SiCl<sub>3</sub>I* → SiCl<sub>2</sub>I* + Cl* on the Si-terminated tetragonal WSi<sub>2</sub>(112) surface by rev-vdW-DF2 => Cl–Si distance in the transition state, breaking bond 2.31 angstrom, magnitude of the TS imaginary frequency with the slab atoms held fixed 85 cm-1, total net Bader charge of the adsorbed species in the TS geometry -0.49 e, ZPE difference between transition state and initial state -0.05 eV
dysprosium sesquioxide [#206], Ta<sub>Dy</sub>, substitutional on Wyckoff letter d (multiplicity 24), surrounded by 6 oxygen atoms averaging 2.28 Å away by DD-RSH-CAM (remark: a charge may not be stable) => emission bandwidth at 300 K for hole capture by a center of charge +1 0.73 eV